{"compound": "Co7Mo3Nb3", "space_group": "No. 160", "method": "DFT-r2SCAN", "DOS within ~0.4 eV of EF [states/eV per atom]": 1.132}
{"compound": "WTiNb2O8", "space_group": "No. 8", "system": "uniaxially strained by +1.5% along [001], zero transverse strain", "method": "DFT-r2SCAN", "DOS within ~0.4 eV of EF [states/eV per atom]": 0.335, "longitudinal stress in uniaxial tension (+) or compression (−) [GPa]": -3.539}
{"compound": "Ta2SbAsO10", "space_group": "No. 6", "system": "P = 10 GPa", "method": "DFT-PBEsol", "DOS within ~0.4 eV of EF [states/eV per atom]": 0.057}
{"compound": "TiRu2NbO8", "space_group": "Cmmm", "method": "optB88-vdW", "DOS within ~0.4 eV of EF [states/eV per atom]": 0.524, "spin polarization near the Fermi level [%]": -22.13, "largest atomic spin magnetic moment [μB]": 0.700}
{"compound": "VNbTi2Si8", "space_group": "No. 21", "method": "DFT-PBE", "DOS within ~0.4 eV of EF [states/eV per atom]": 0.315}
{"compound": "ReMo2TiS8", "space_group": "No. 156", "method": "PBE+D3(BJ)", "remark": "doubtful", "DOS within ~0.4 eV of EF [states/eV per atom]": 0.297, "spin polarization near the Fermi level [%]": 18.42}
{"compound": "ZrVTa2Ti2C6", "space_group": "P3m1", "method": "DFT-PBEsol", "DOS within ~0.4 eV of EF [states/eV per atom]": 0.312}
{"compound": "Te", "space_group": "No. 12", "method": "PBE+D3(BJ)", "DOS within ~0.4 eV of EF [states/eV per atom]": 0.521, "energy relative to the P3121 phase [meV per atom]": 24.31}
{"compound": "WNb3O8", "space_group": "No. 12", "system": "-2.25% biaxial strain parallel to (001)", "method": "WC", "DOS within ~0.4 eV of EF [states/eV per atom]": 0.420}
{"compound": "W2NbTaS8", "space_group": "No. 25", "system": "+1.5% biaxial strain parallel to (010)", "method": "GFN1-xTB (tight binding)", "DOS within ~0.4 eV of EF [states/eV per atom]": 0.538, "energy relative to the unstrained structure [meV per atom]": 5.068, "avg. in-plane stress (+ = tension) [GPa]": 2.806}
{"compound": "In4AuPd7", "space_group": "No. 187", "system": "P = 8 GPa", "method": "DFT-PBEsol", "DOS within ~0.4 eV of EF [states/eV per atom]": 0.351}
{"compound": "TiZrSe2S2", "space_group": "No. 156", "system": "+0.5% biaxial strain parallel to (0001)", "method": "DFT (LDA)", "DOS within ~0.4 eV of EF [states/eV per atom]": 0.244}
{"compound": "Ru7Ti2Ta5", "space_group": "No. 123", "system": "+0.75% biaxial strain parallel to (001)", "method": "DFT-PBEsol", "DOS within ~0.4 eV of EF [states/eV per atom]": 0.860, "energy relative to the unstrained structure [meV per atom]": 1.190, "avg. in-plane stress (+ = tension) [GPa]": 1.884}
{"compound": "Mg10GeBi", "space_group": "C2", "system": "+2.4% biaxial strain in the (001) plane", "method": "DFT (LDA)", "DOS within ~0.4 eV of EF [states/eV per atom]": 0.418, "avg. in-plane stress (+ = tension) [GPa]": 1.487}
{"compound": "MoP2", "space_group": "No. 194", "method": "rSCAN", "DOS within ~0.4 eV of EF [states/eV per atom]": 0.728}
{"compound": "Cu2La2SrO6", "space_group": "No. 139", "method": "revPBE", "DOS within ~0.4 eV of EF [states/eV per atom]": 0.174}